monoclinic BeZn3SeTe3 (Cm) was studied in r²SCAN+rVV10 (remark: doubtful: it includes the strain energy of another functional's geometry), where its E_form equals -0.55 eV atom⁻¹.
Within DFT-HSE06, tetragonal Ba6CaMg (I4/mmm) (remark: doubtful: it includes the strain energy of another functional's geometry) is found to have an E_form of 0.06 eV atom⁻¹.
Within DFT-r2SCAN, tetragonal V2Pd (P4/nmm) is found to have an E_form of -0.20 eV atom⁻¹.
Ti3AuAl2 (P4/mmm) was studied in DFT-PBEsol, where its E_form equals -0.43 eV atom⁻¹.
Within DFT (LDA), rhombohedral ordered InP0.125As0.875 (R3m) (remark: doubtful: it includes the strain energy of another functional's geometry) is found to have an E_form of -0.20 eV atom⁻¹.
A sheet of trigonal ordered SnTe0.25S1.75 (P3m1) (1 layer) was studied in PET-OMat-S+D3(BJ) (machine-learned potential), where its E_form equals -0.40 eV atom⁻¹.
Within DFT-HSE06, orthorhombic YRu2GeC (Cmcm) is found to have an E_form of -0.62 eV atom⁻¹.
Within r²SCAN+rVV10, monoclinic AuIn6Bi2 (P2/m) (remark: doubtful: it includes the strain energy of another functional's geometry) is found to have an E_form of -0.04 eV atom⁻¹.
orthorhombic TaNb2Mo3 (Cmmm) was studied in BLYP (remark: doubtful: it includes the strain energy of another functional's geometry), where its E_form equals -0.07 eV atom⁻¹.
Within PET-MAD-S 1.6 (machine-learned potential), monoclinic WNb6 (C2/m) is found to have an E_form of -0.01 eV atom⁻¹.
Within SCAN+rVV10, orthorhombic Rb3TaSe2Po2 (Fmm2) (remark: doubtful: it includes the strain energy of another functional's geometry) is found to have an E_form of -0.90 eV atom⁻¹.
Within PET-OMat-S (machine-learned potential), orthorhombic Dy2IrRu3Si4 (C222) is found to have an E_form of -0.96 eV atom⁻¹.
cubic YScInAl (F-43m) was studied in DFT-PBEsol, where its E_form equals -0.45 eV atom⁻¹.
Within vdW-DF-cx, monoclinic LaIrO4 (P2_1/c) (remark: doubtful: it includes the strain energy of another functional's geometry) is found to have an E_form of -2.08 eV atom⁻¹.
Within DFT-HSE06, monoclinic Ag4Al3 (C2/m) (remark: doubtful: it includes the strain energy of another functional's geometry) is found to have an E_form of -0.04 eV atom⁻¹.
cubic Ba2P (Fd-3m) was studied in r²SCAN+D3(BJ)-ATM+SOC, where its E_form equals -1.02 eV atom⁻¹.
GaAl3AsPSb2 (Cm) was studied in DFT (LDA), where its E_form equals -0.31 eV atom⁻¹.
Within MACE-MPA-0 (machine-learned potential), Ba2Sr6Ca (C2/m) is found to have an E_form of 0.01 eV atom⁻¹.
orthorhombic NbW3Mo8 (Cmmm) was studied in BEEF-vdW (remark: doubtful: it includes the strain energy of another functional's geometry), where its E_form equals -0.03 eV atom⁻¹.
CoPtCu4 (P-3m1) was studied in DFT-r2SCAN, where its E_form equals 0.02 eV atom⁻¹.
monoclinic Y2Ag2Mg3 (C2/m) was studied in DFT-r2SCAN, where its E_form equals -0.25 eV atom⁻¹.
Within DFT-PBEsol, hexagonal ZrAuIn (P6_3/mmc) is found to have an E_form of -0.48 eV atom⁻¹.
Within DFT-r2SCAN, trigonal HfTa2NbN4 (P3m1) is found to have an E_form of -1.40 eV atom⁻¹.
monoclinic Cd3SSe2 (Cc) was studied in DFT-r2SCAN, where its E_form equals -0.76 eV atom⁻¹.